## BiGaPd<sub>2</sub>Zr<sub>2</sub> (001) surface [I-42d], 2 Pd termination above Zr, from the bulk band edges
hybrid DFT (HSE06) results
E<sub>vac</sub> − E<sub>VBM</sub>: 4.31 eV

## SnHgAg<sub>2</sub>Te<sub>2</sub>Se<sub>2</sub> (001) surface [C2], half a layer of Hg termination above Te, from the bulk band edges
r2SCAN+rVV10 results
E<sub>vac</sub> − E<sub>VBM</sub>: 5.13 eV

## Mg3ZnO4 [Cm], (010) surface, ending in Mg3ZnO4 over Mg3ZnO4, from the bulk band edges
hybrid DFT (HSE06) results
E<sub>vac</sub> − E<sub>VBM</sub>: 6.66 eV

## Bi<sub>2</sub>Mn<sub>2</sub>Ca (100) surface [P2<sub>1</sub>/m], Ca termination above 2 Bi, from the bulk band edges
hybrid DFT (HSE06) results
E<sub>vac</sub> − E<sub>VBM</sub>: 2.00 eV

## La3MnAlS7 [P63], (11-20) surface, ending in La over LaS2, from the bulk band edges
DFT (r2SCAN) results
E<sub>vac</sub> − E<sub>VBM</sub>: 4.09 eV

## Nd2Ta2O7Cl2 [C2/m], (40-1) surface, ending in Cl over O, from the bulk band edges
hybrid DFT (HSE06) results
remark: 4f levels left out
E<sub>vac</sub> − E<sub>VBM</sub>: 8.08 eV

## weberite-type TaLa<sub>3</sub>O<sub>7</sub> (110) surface [Cmcm], half a layer of O termination above 2 O and La, from the bulk band edges
hybrid DFT (HSE06) results
E<sub>vac</sub> − E<sub>VBM</sub>: 6.51 eV

## orthorhombic SiSe<sub>2</sub> (010) surface [Ibam], Se termination above Si, from the bulk band edges
hybrid DFT (HSE06) results
E<sub>vac</sub> − E<sub>VBM</sub>: 6.23 eV

## InAgTeSe (11-1) surface [Cc], Te termination above In, Te and In, from the bulk band edges
r2SCAN+rVV10 results
E<sub>vac</sub> − E<sub>VBM</sub>: 5.28 eV

## double perovskite RuCoY<sub>2</sub>O<sub>6</sub> (010) surface, half a layer of O termination above half a layer of O and Y, from the bulk band edges
r2SCAN+U results
E<sub>vac</sub> − E<sub>VBM</sub>: 5.23 eV

## NiCsCl<sub>3</sub> (11-20) surface [P6<sub>3</sub>/mmc], half a layer of CsNiCl termination above Cl, from the bulk band edges
hybrid DFT (HSE06) results
E<sub>vac</sub> − E<sub>VBM</sub>: 6.68 eV

## Sc<sub>7</sub>BCl<sub>12</sub> (10-10) surface [R3], Cl termination above Cl, Cl, Sc (out of ScCl), Cl, Sc, Cl, ScCl and ScB, from the bulk band edges
DFT (r2SCAN) results
E<sub>vac</sub> − E<sub>VBM</sub>: 4.14 eV

## IrVGe (110) surface [F-43m], IrVGe termination above IrVGe, from the bulk band edges
hybrid DFT (HSE06) results
E<sub>vac</sub> − E<sub>VBM</sub>: 4.78 eV

## Sc<sub>2</sub>Ba<sub>2</sub>O<sub>5</sub> (110) surface [C2/c], half a layer of O termination above O and Ba, from the bulk band edges
hybrid DFT (HSE06) results
E<sub>vac</sub> − E<sub>VBM</sub>: 5.65 eV

## LaCu7O12 [Im-3], (100) surface, ending in 2 O over 2 O and 4 Cu, from the bulk band edges
DFT (r2SCAN) results
E<sub>vac</sub> − E<sub>VBM</sub>: 6.83 eV

## Hg<sub>3</sub>Tl<sub>2</sub>S<sub>4</sub> (20-1) surface [C2/c], Tl termination above S, Hg, Tl, HgS<sub>2</sub> and S, from the bulk band edges
r2SCAN+rVV10 results
E<sub>vac</sub> − E<sub>VBM</sub>: 5.73 eV

## BaTi2O5 [C2], (001) surface, ending in half a plane of Ba over O, from the bulk band edges
DFT (r2SCAN) results
E<sub>vac</sub> − E<sub>VBM</sub>: 4.63 eV

## Zn<sub>2</sub>SiO<sub>5</sub> (010) surface [Imm2], 2 O termination above 2 Zn, from the bulk band edges
hybrid DFT (HSE06) results
E<sub>vac</sub> − E<sub>VBM</sub>: 8.23 eV

## La2TiVO6 [P21/c], (010) surface, ending in O over O and La, from the bulk band edges
hybrid DFT (HSE06) results
E<sub>vac</sub> − E<sub>VBM</sub>: 3.86 eV

## CuLa<sub>2</sub>S<sub>4</sub> (11-1) surface [P2<sub>1</sub>/c], S termination above Cu (out of CuS), S (out of CuS), S, La, S, La and S, from the bulk band edges
DFT (r2SCAN) results
E<sub>vac</sub> − E<sub>VBM</sub>: 4.97 eV

## HfCa<sub>6</sub>O<sub>8</sub> (210) surface [Fm-3m], O termination above Ca<sub>2</sub>HfO<sub>2</sub>, from the bulk band edges
hybrid DFT (HSE06) results
E<sub>vac</sub> − E<sub>VBM</sub>: 6.05 eV

## W<sub>2</sub>Sr<sub>3</sub>O<sub>9</sub> (10-2) surface [C2/c], O termination above O and O, from the bulk band edges
DFT (r2SCAN) results
E<sub>vac</sub> − E<sub>VBM</sub>: 7.00 eV

## Ta<sub>2</sub>O<sub>5</sub> (021) surface [Pbam], O termination above TaO, from the bulk band edges
hybrid DFT (HSE06) results
E<sub>vac</sub> − E<sub>VBM</sub>: 10.00 eV

## alpha-Zn<sub>3</sub>BO<sub>7</sub>P (010) surface, half a layer of Zn termination above BO<sub>2</sub>, from the bulk band edges
DFT (r2SCAN) results
E<sub>vac</sub> − E<sub>VBM</sub>: 6.70 eV